tetragonal TiVO4 (I-4m2, No. 119) by PET-OMat-S (machine-learned potential) => C11 109.3 GPa, C12 329.0 GPa, C13 128.9 GPa, C33 189.2 GPa, C44 45.08 GPa
tetragonal CuGaO2 (P4/mmm, No. 123) by MACE-MPA-0 (machine-learned potential) => C11 151.1 GPa, C12 77.52 GPa, C13 151.1 GPa, C33 292.0 GPa, C44 56.39 GPa
PbHgS2 (P-4m2) by DFT-PBEsol (remark: doubtful: the cell is unstable against strain in DFT) => C11 60.69 GPa, C12 35.00 GPa, C13 44.95 GPa, C33 58.31 GPa, C44 -35.35 GPa
Cu3Co3O8 (R-3m) by SevenNet-0 (machine-learned potential) => C11 72.55 GPa, C12 159.6 GPa, C13 90.75 GPa, C33 159.1 GPa, C44 12.86 GPa
trigonal Ca2ZrVS6 (P-3m1, No. 164) by SevenNet-l3i5 (machine-learned potential) => C11 62.70 GPa, C12 32.42 GPa, C13 18.23 GPa, C33 91.62 GPa, C44 -83.57 GPa
hexagonal Na2TlBC2 (P-6m2, No. 187) by PET-MAD-S 1.6 (machine-learned potential) => C11 9.29 GPa, C12 333.4 GPa, C13 9.06 GPa, C33 83.32 GPa, C44 18.99 GPa
tetragonal LiLaAu4Ge4 (P4mm, No. 99) by MACE-MPA-0 (machine-learned potential) => C11 95.69 GPa, C12 47.14 GPa, C13 63.44 GPa, C33 92.20 GPa, C44 -36.01 GPa
trigonal ordered LuIn0.5Ga0.5O3 (P-3m1, No. 164) by SevenNet-l3i5 (machine-learned potential) => C11 203.8 GPa, C12 205.1 GPa, C13 71.85 GPa, C33 219.9 GPa, C44 48.56 GPa
hexagonal PbS (P6_3mc, No. 186) by DFT (LDA) => C11 62.74 GPa, C12 67.62 GPa, C13 15.23 GPa, C33 126.0 GPa, C44 15.13 GPa
B2 TaRu (Pm-3m, No. 221) by PET-OMat-S (machine-learned potential) (remark: doubtful: the cell is unstable against strain in DFT) => C11 218.1 GPa, C12 262.6 GPa, C44 59.56 GPa
hexagonal LiNbCl3 (P6_3/mmc, No. 194) by DFT (r2SCAN) => C11 44.00 GPa, C12 35.59 GPa, C13 12.23 GPa, C33 64.01 GPa, C44 -1.11 GPa
TlRbH2 (P4/mmm), on the lattice of CsRbH2 by DFT-PBEsol => C11 33.27 GPa, C12 -3.38 GPa, C13 -5.21 GPa, C33 40.99 GPa, C44 -10.83 GPa
rhombohedral LiFeO2 (R3m, No. 160) by MACE-MPA-0 (machine-learned potential) (remark: not the ground state) => C11 233.1 GPa, C12 109.6 GPa, C13 8.45 GPa, C33 250.3 GPa, C44 -50.86 GPa
tetragonal CaZrPd6B (P4mm, No. 99) by PET-OMat-S (machine-learned potential) => C11 190.6 GPa, C12 99.37 GPa, C13 122.0 GPa, C33 167.1 GPa, C44 -4.26 GPa
tetragonal TaI4 (P4/mcc, No. 124) by DFT-PBE => C11 2.10 GPa, C12 0.00 GPa, C13 0.15 GPa, C33 67.02 GPa, C44 -0.29 GPa
InBN2 (R-3m) by DFT-PBE (remark: doubtful: the cell is unstable against strain in DFT) => C11 -6191 GPa, C12 6718 GPa, C13 112.6 GPa, C33 455.9 GPa, C44 -81.89 GPa